WZn₆ (Fm3̄m, cubic), substitutional Ta impurity at the W site, on 1 of 4 sublattice sites / PBEsol / substitutional energy 0.26 eV